With DFT (PBE), we obtain for NbMnCo in Amm2, No. 38 a net moment of 0.15 μB per atom.